- aqueous cleavage of the Al-O bond of [Al(OH)3-OSi(OH)3]⁻ (a cluster model of a silicate of Al) by F⁻, 3 further explicit waters, etchant at 1 mol/L, a path on which the metal first binds the new group: ωB97M-V/C-PCM//B3LYP-D4 (remark: this method missed its lab check; the change with temperature is unreliable; continuum solvation is poor at so high a charge; the metal has fewer neighbors than in many solids, so may react far more easily than its film; the metal may hold too few waters; ωB97M-V's barriers on metals are below measured ones; forms with a further bridge, which can be much lower, were left out) log10 of the Eyring rate per bond in s⁻¹ (80 °C, 1 mol/L of etchant) 3.9